CaPb2Br6, Se-for-Br substitution (next to 3 Pb) in a sheet, site fraction 1/18
functional: r2SCAN
electron affinity (EA): 6.4 eV

YGe2NbO8 (space group I-4m2, #119), Al-for-Ge substitution (site 1 of 2), site fraction 1/8
functional: r2SCAN
M_tot per cell: 0.998 μB
largest atomic spin magnetic moment: 0.049 μB